First-principles data

formula & space group & method & result \\
\hline
CdZnS2 & #160 & r²SCAN & calculated band gap Eg 1.82 eV \\
YNi4ZnGa2 & #166 & r²SCAN & average volume per atom 14.2 Å^3/atom \\
Nb2Si2O8(SO4) & #9 & r²SCAN & band gap pressure coefficient 28.4 meV/GPa; calculated slope of Eg versus the natural logarithm of volume -1.63 eV; calculated volume deformation potential of the minimum direct band gap -1.73 eV; bulk modulus 57.3 GPa \\
Zn8Ga & #139 & r²SCAN & enthalpy of formation 0.04 eV atom⁻¹ \\